Calculated properties

DFT (LDA) gives a CaZnOS(11-20) slab in P63mc (film thickness 3.7 Å) an electron affinity of 2.62 eV.

optPBE-vdW gives a Ba2GeNAs(010) slab in P21/m (film thickness 8.4 Å) an electron affinity of 2.71 eV.

rMGGAC gives a NaBeP(101) slab in P4/nmm (film thickness 13.0 Å) an electron affinity of 3.40 eV.

DFT (PBEsol) gives the (010) surface of Rb5H3Cl2 in C2/m (6.5 Å film) (remark: doubtful: the cells may differ in a second way, such as a distortion that only some of them made, so their differences needn't come from the stated change) an electron affinity of 0.73 eV.

HISS gives an isolated sheet of CoC4N2H4Cl2 in Cmmm (3-layer slab) an electron affinity of 3.86 eV.

sX-LDA predicts that neutral V_{O} (next to 3 Pt) in a sheet of SnPt2O6 (27-atom simulation cell) (remark: doubtful: the run may have ended in a false, metastable or unconverged electronic or spin state) has an electron affinity of 6.81 eV.

r²SCAN+rVV10 predicts that a HgZn4STe4(11-20) slab in R3m (film thickness 6.4 Å) has an electron affinity of 3.61 eV.

r²SCAN+D3(BJ) predicts that a sheet of tetragonal BiOCl in P4/nmm (1 layer) has an electron affinity of 4.50 eV.

vdW-DF3-opt2 gives an isolated sheet of ScOI in C2/m (2-layer slab) an electron affinity of 3.95 eV.

TM gives a (11-20) slab of RbMgCrBr6 (slab thickness of about 10 Å) an electron affinity of 5.23 eV.

mTASK predicts that a MgCdZnTe3(010) slab in Imm2 (film thickness 8.9 Å) has an electron affinity of 2.52 eV.

DFT (r2SCAN) predicts that a RaAg2SnS4(010) slab in I222 (film thickness 3.6 Å) has an electron affinity of 3.58 eV.

DFT (LDA) predicts that an ordered PbSe0.5Te0.5(100) slab in I41/amd (film thickness 9.4 Å) has an electron affinity of 3.99 eV.

SOGGA predicts that neutral v_{F} (site 2 of 3) in a sheet of MgV2O2F8 (26-atom simulation cell) has an electron affinity of 6.16 eV.

r²SCAN+rVV10 gives an isolated sheet of CaBi2O4 in R-3m (2-layer slab) an electron affinity of 2.10 eV.

HSE06+D3(BJ) predicts that an isolated sheet of SbSeCl in P21/m (3-layer slab) has an electron affinity of 4.88 eV.

DFT (LDA) predicts that an isolated sheet of MgTe in R-3m (1-layer-thick film) has an electron affinity of 3.27 eV.

hybrid DFT (HSE06) predicts that the (001) surface of CdTe in Pnma (15.3 Å film) has an electron affinity of 3.83 eV. When CdTe (F-43m) is measured, the electron affinity is 4.4 eV (approximate value).

HISS gives a (10-10) slab of Rb2AgRhCl6 (around 12 Å in thickness, indices relative to the ordered structure's axes, outermost Rb exchanged for Cs) an electron affinity of 2.61 eV.

hybrid DFT (HSE06) gives a Pb2HgO2Cl2(010) slab in C2/m (film thickness 3.9 Å) an electron affinity of 2.70 eV.

DFT (r2SCAN) predicts that the (100) surface of BaCaZnBi2 in Cmc21 (9.5 Å film) has an electron affinity of 2.93 eV.

HSE06+D3 gives a sheet of MgCdI4 in P2/m (1 layer) an electron affinity of 3.67 eV.

DFT (PBEsol) predicts that a Si3C(11-20) slab in P-6m2 (film thickness 6.8 Å) has an electron affinity of 4.61 eV.

MGGAC gives an isolated sheet of VSn2S5Se in Cm (2-layer slab) (remark: doubtful) an electron affinity of 6.59 eV.